DFT results

* Ga6 In1 P3 Sb4 [No. 8], P(Ga)× center (site 3 of 6), simulation box of 42 atoms: M08-SO (remark: doubtful) total magnetization of the cell 0.500 Bohr magnetons, largest on-site spin moment 0.071 Bohr magnetons
* Al1 P1 S1 Zn1 [No. 160], (11-20) facet, 5.7 Å thick film: r2SCAN+D3(BJ)-ATM IP 5.86 eV
* Ti-Cu-Al compound TiCuAl [No. 187], (11-20) facet, 10.5 Å thick film: DFT (r2SCAN) density of states within about 0.2 eV of the Fermi energy 0.896 states/eV per atom
* Zr-Fe compound Zr3Fe [No. 123]: PET-OMat-S (machine-learned potential) (remark: without LO-TO splitting) maximum zone-center phonon frequency (no LO-TO splitting) 195 cm-1
* F8 Mg1 O2 V2 [No. 12], 2D sheet, 2-layer slab: rVV10 electron affinity 6.61 eV
* S1 Si2 Te3 [No. 1]: rev-vdW-DF2 isotropic shear modulus μ (Hill approximation) 6.63 GPa, aggregate Young's modulus Y (VRH) 17.03 GPa, VRH Poisson's ratio 0.285
* LaHfNbN3 (lanthanum hafnium niobium nitride) [No. 11], (100) facet, 5.6 Å thick film: DFT (PBEsol) work function 2.78 eV
* Pd5HgP (palladium mercury phosphide) [No. 123], V(Pd)× center (12-fold site), simulation box of 28 atoms: DFT (r2SCAN) average nearest-neighbor outward relaxation at the defect site -0.025 Å, maximum atomic displacement in the host lattice 0.092 Å
* B4PAs2Sb [Cm]: hybrid DFT (HSE06) calculated widest band gap in the vicinity of the Fermi level 1.395 eV, calculated E_gap (HOMO-LUMO) 1.395 eV
* Sc-Pt-Bi compound Sc6PtBi2 [No. 157], V(Bi)× center, relative to the pure elements, supercell of 27 atoms: DFT (PBEsol) E_form 3.34 eV
* Pd3Te (palladium telluride) [No. 82], (110) facet, 14.4 Å thick film: DFT (PBEsol) work function 4.61 eV
* avogadrite (KBF4) [No. 62], (100) facet, 13.0 Å thick film: hybrid DFT (HSE06) IP 9.66 eV
* SrLaCuTe3 (strontium lanthanum copper telluride) [No. 11]: hybrid DFT (HSE06) atomic volume 33.4 Å3/atom
* Ba2ScHfO6 (barium scandium hafnium oxide) [No. 225]: HLE17 density of states within about 0.4 eV of the Fermi energy 0.730 states/eV per atom
* CaYRh4Ge4 (calcium yttrium rhodium germanide) [No. 123]: hybrid DFT (HSE06) density of states within about 0.4 eV of the Fermi energy 0.297 states/eV per atom
* BiMnSe3 (bismuth manganese selenide) [No. 11]: hybrid DFT (HSE06) calculated band gap 0.00 eV